rhombohedral Mg2S8TiY3 (space group #166) by DFT (r2SCAN) → dE_g/dP -23.7 meV/GPa, calculated band-gap deformation potential dE_g/d ln V 1.63 eV, calculated rate of change of the minimum vertical gap with the natural logarithm of volume 0.57 eV, logarithmic derivative of the magnetic moment with respect to volume 0.23, bulk modulus 69.0 GPa
orthorhombic Cl4NaSc (space group #60) by r2SCAN+rVV10 → dE_g/dP -22.5 meV/GPa, calculated band-gap deformation potential dE_g/d ln V 0.52 eV, calculated rate of change of the minimum vertical gap with the natural logarithm of volume 0.27 eV, bulk modulus 23.0 GPa
triclinic Cu2O4Pd (space group #2) by DFT (r2SCAN) → dE_g/dP 1.0 meV/GPa, calculated band-gap deformation potential dE_g/d ln V -0.16 eV, calculated rate of change of the minimum vertical gap with the natural logarithm of volume -1.16 eV, logarithmic derivative of the magnetic moment with respect to volume -0.22, bulk modulus 158 GPa
monoclinic Ba2O3Zn (space group #15) by DFT (r2SCAN) → dE_g/dP 100 meV/GPa, calculated band-gap deformation potential dE_g/d ln V -5.46 eV, calculated rate of change of the minimum vertical gap with the natural logarithm of volume -4.97 eV, bulk modulus 54.5 GPa